Calculated properties

When V_Fe[0] in PdCo3Fe4 in Im-3m (32-site supercell) is calculated with r²SCAN, the density of states within about 0.4 eV of the Fermi energy is 0.519 states/eV per atom, the spin polarization near E_F is -48.84 %, the cell spin magnetic moment is 67.66 μ_B and the maximum atom-resolved spin moment is 3.108 μ_B.
We ran MS2 on SiC in Ama2 and found that its density of states within about 0.4 eV of the Fermi energy is 0.167 states/eV per atom.
When Zn_Si in ordered NiGe0.5Si0.5 in P21/m (1 of 8 replaced) is calculated with GGA-PBEsol, the density of states within about 0.4 eV of the Fermi energy is 0.285 states/eV per atom.
We ran GGA-PBEsol on V_Sr[0] (site 2 of 2) in Fe2CuSr3O6 in P4/mmm (48-site supercell) and found that its density of states within about 0.4 eV of the Fermi energy is 0.448 states/eV per atom, its spin polarization near E_F is -55.78 % and its maximum atom-resolved spin moment is 2.588 μ_B.
We ran GGA-PBEsol on Sr_Ca (site 1 of 2) in ZnCa2Ge3H2 in Pm (1 of 8 replaced) and found that its density of states within about 0.4 eV of the Fermi energy is 0.064 states/eV per atom.
When In substituting for Al (site 2 of 3) in WAl5 in P6322 (1 in 30) is calculated with GGA-PBE, the density of states within about 0.4 eV of the Fermi energy is 0.188 states/eV per atom.
When W_Ta in TaTiZrN3 in P3m1 (1 of 4 replaced) is calculated with vdW-DF-C09, the density of states within about 0.4 eV of the Fermi energy is 0.363 states/eV per atom.
We ran GGA-PBEsol on Ta6O in C2/m and found that its density of states within about 0.4 eV of the Fermi energy is 0.550 states/eV per atom.
When PdIrGe in Pm is calculated with GGA-PBEsol, the density of states within about 0.4 eV of the Fermi energy is 0.599 states/eV per atom.
When O_N (site 2 of 2) in NbTa5N3 in Cm (1 of 9 replaced) is calculated with GGA-PBE, the density of states within about 0.4 eV of the Fermi energy is 0.414 states/eV per atom.
We ran PBE+D3(BJ) on S_Mo[0] in MoTiS3Se in P3m1 (24-site supercell) (remark: doubtful) and found that its density of states within about 0.4 eV of the Fermi energy is 0.469 states/eV per atom.
When PbNaKP2 in P-4m2 is calculated with GGA-PBEsol, the density of states within about 0.4 eV of the Fermi energy is 0.426 states/eV per atom.
When SnTaS2 in P63/mmc is calculated with GGA-PBE, the density of states within about 0.4 eV of the Fermi energy is 0.307 states/eV per atom.
We ran r²SCAN+rVV10 on SnCd6Sb in P4/mmm (remark: doubtful) and found that its density of states within about 0.4 eV of the Fermi energy is 0.301 states/eV per atom.
We ran LAK on V_Ti[0] in ordered Zr0.25Ti0.75N in Pm-3m (32-site supercell) and found that its density of states within about 0.4 eV of the Fermi energy is 0.397 states/eV per atom.
When Co_Ni (12-fold site) in Al5Cu3Ni2 in Cm (25% Co substitution) is calculated with GGA-PBEsol, the density of states within about 0.4 eV of the Fermi energy is 0.326 states/eV per atom.
We ran GGA-PBEsol on B_i[0] in tetragonal IrV (biaxially strained by +0.75% in the (001) plane, cell of 32 atoms) and found that its density of states within about 0.4 eV of the Fermi energy is 0.918 states/eV per atom.
When Mo substituting for Ti in rock-salt TiC in Fm-3m (1 in 16) is calculated with r²SCAN, the density of states within about 0.4 eV of the Fermi energy is 0.205 states/eV per atom.
We ran rSCAN on NiAsO3 in R3m (remark: doubtful) and found that its density of states within about 0.4 eV of the Fermi energy is 0.316 states/eV per atom.
When In_Na in Sn5Na in P-421m (1 of 4 replaced) is calculated with GGA-PBEsol, the density of states within about 0.4 eV of the Fermi energy is 0.264 states/eV per atom.
We ran GGA-PBEsol on Ru_Mo[0] in RuMoWTa in F-43m (32-site supercell) and found that its density of states within about 0.4 eV of the Fermi energy is 0.780 states/eV per atom.
When Te_Cd[0] in CdPbTe2 in R-3m (28-site supercell) is calculated with r²SCAN, the density of states within about 0.4 eV of the Fermi energy is 0.252 states/eV per atom.
When Cl_Se (site 2 of 4) in MoWNb2Se8 in Pmm2 (1 of 16 replaced) is calculated with DFT-LDA, the density of states within about 0.4 eV of the Fermi energy is 0.316 states/eV per atom.
When Fe_Co in fluorite-type CoSi2 in Fm-3m (1 of 8 replaced) is calculated with r²SCAN, the density of states within about 0.4 eV of the Fermi energy is 0.383 states/eV per atom.
We ran revPBE on Ta_W in WCrN2 in Pmm2 (25% Ta substitution) and found that its density of states within about 0.4 eV of the Fermi energy is 0.591 states/eV per atom.
We ran GGA-PBE on In_Sc in rock-salt ScN (1 of 16 replaced) and found that its density of states within about 0.4 eV of the Fermi energy is 0.024 states/eV per atom.
When Al_Co (site 2 of 3) in Co5Fe in P-6m2 (20% Al substitution) is calculated with GGA-PBE, the density of states within about 0.4 eV of the Fermi energy is 1.073 states/eV per atom, the spin polarization near E_F is -27.47 %, the cell spin magnetic moment is 7.444 μ_B and the maximum atom-resolved spin moment is 2.331 μ_B.
We ran GGA-PBE on V_C[0] in InTi2C MAX phase (32-site supercell) and found that its density of states within about 0.4 eV of the Fermi energy is 0.495 states/eV per atom.
When Cd_Cu in CuSnO2 in P4mm (1 of 8 replaced) is calculated with r²SCAN (remark: doubtful), the density of states within about 0.4 eV of the Fermi energy is 0.312 states/eV per atom.
We ran DFT-LDA on a neutral Pb-on-Si antisite in Pb3Si2C in I-4m2 (30-atom cell) and found that its density of states within about 0.4 eV of the Fermi energy is 0.247 states/eV per atom.
When B_i[0] in MoW2N3 in R32 (24-site supercell) is calculated with GGA-PBE, the density of states within about 0.4 eV of the Fermi energy is 0.430 states/eV per atom.
We ran r²SCAN on ThSi2-type BaGe2 and found that its density of states within about 0.4 eV of the Fermi energy is 0.347 states/eV per atom.